DFT results

The (100) surface of D023 HfAl3 [I4/mmm] (9.8 Å film) was studied in r2SCAN, where its work function equals 4.35 eV.
A film, in (0001) orientation, of La (lanthanum metal) (about 9 Å thick, with Sc for the outermost La) was studied in PBEsol, where its work function equals 3.35 eV.